Calculated properties

crystal	case	functional	remark	net Ru gain per ALD cycle at a substrate temperature of 200 °C [atoms/nm²]
thermal ALD of Ru on Ru(0001) using Ru(Me-amd)2(CO)2 and (CH3)2NNH2	doses: 10 Pa for 2 s then 100 Pa for 10 s, with 5 s purges, Me-amd: N,N'-dimethylacetamidinate	a mean-field microkinetic model on optB88-vdW//rev-vdW-DF2 (worse than guessing on published processes)	this model missed its lab check; the precursor already loosens a ligand as it lands; the model has no sink for the precursor's carbon, so any that stays limits growth; no growth of Ru, with solid C favoured; that may be false, as this functional puts deposition too far uphill	0.029